DFT results

r²SCAN predicts that Mg2In2O5 (#194) ((11-20) plane strained biaxially by -2%) has a mean atomic volume of 12.7 Å^3/atom.

WC predicts that Cr4AlS8 (#216) (fixed Mo4AlS8 cell) has a density of states within about 0.4 eV of the Fermi energy of 0.599 states/eV per atom, a spin polarization near the Fermi level of 10.78 % and a maximum local spin moment of 2.329 μ_B.

PBE+U gives RbK2Co2O4 (#22) a unit-cell parameter a of 5.960 Å, a lattice parameter b of 11.44 Å and a unit-cell edge length c of 17.51 Å.

PET-MAD-S 1.6+D3(BJ) (machine-learned potential) gives InS (#160) (fixed InSe cell) a lowest q = 0 optical phonon frequency ν_opt (minus sign if imaginary) of 40.55 cm^-1.